First-principles data

## Cs$_{2}$SnCl$_{4}$I$_{2}$ (I4/mmm)
DFT-PBEsol results
elastic constant C$_{33}$: 12.00 GPa
elastic constant C$_{44}$: 6.34 GPa
max. Γ phonon freq. (computed cell): 274.4 cm⁻¹
Poisson's ratio ν$_{H}$ in the Hill approximation: 0.295
polycrystalline longitudinal sound velocity: 2.106 km s⁻¹
transverse wave speed c$_{T}$ in a polycrystalline solid: 1.135 km s⁻¹

## Sc$_{2}$TiGaC (P4/mmm)
hybrid DFT (HSE06) results
elastic constant C$_{33}$: 315.8 GPa
elastic constant C$_{44}$: 100.7 GPa
Poisson's ratio ν$_{H}$ in the Hill approximation: 0.173
polycrystalline longitudinal sound velocity: 7.753 km s⁻¹
transverse wave speed c$_{T}$ in a polycrystalline solid: 4.874 km s⁻¹
Θ$_{D}$ (elastic): 628.5 K

## Th$_{2}$NSbO (P3m1)
DFT-PBEsol results
elastic constant C$_{33}$: 208.3 GPa
elastic constant C$_{44}$: 82.28 GPa
Poisson's ratio ν$_{H}$ in the Hill approximation: 0.288
polycrystalline longitudinal sound velocity: 4.573 km s⁻¹
transverse wave speed c$_{T}$ in a polycrystalline solid: 2.496 km s⁻¹
Θ$_{D}$ (elastic): 300.6 K

## HfTi$_{5}$C$_{6}$ (P$\bar{3}$m1)
DFT-PBEsol results
elastic constant C$_{33}$: 488.4 GPa
elastic constant C$_{44}$: 198.5 GPa
Poisson's ratio ν$_{H}$ in the Hill approximation: 0.213
polycrystalline longitudinal sound velocity: 8.800 km s⁻¹
transverse wave speed c$_{T}$ in a polycrystalline solid: 5.316 km s⁻¹
Θ$_{D}$ (elastic): 804.4 K